DFT results

When B4BiAsSb2 [Amm2] (-1.6% biaxial strain in the (001) plane) is calculated with DFT-HSE06, the strong-absorption edge at α = 10 × 10⁴ cm⁻¹ is 3.349 eV, the spectral reflectance at 589 nm is 29.06 %, the refractive index at 589 nm is 3.339, the extinction coefficient at 589 nm is 0.021, the refractive index at 193 nm is 2.525 and the extinction coefficient at 193 nm is 3.272.